{"formula": "InGaZnO₄ (amorphous, low density, 5.53 g/cm³)", "case": "In atom (bonded to 5 O; 3.28 Å from the defect) at an O vacancy holding two H (charge 0; as two H on metals; the missing O was bonded to 3 In and 1 Ga; nearest metals Ga at 1.9 Å, In at 2.3 Å, In at 2.4 Å, In at 2.8 Å and In at 3.6 Å)", "xc": "LAK on r2SCAN geometries", "remark": "such values missed their lab check, which had only other elements; a learned potential made the glass; includes a lasting rearrangement of the glass", "quadrupole coupling C_Q of ¹¹⁵In [MHz]": 167}